Calculated properties

Compound	Space group	Case	Method	d$_{min}$(Ag–F), q = +2 [angstrom]	d$_{min}$(Ag–F), q = +1 [angstrom]
CaF2	Fm-3m	interstitial Ag	DFT-r2SCAN	2.09	2.38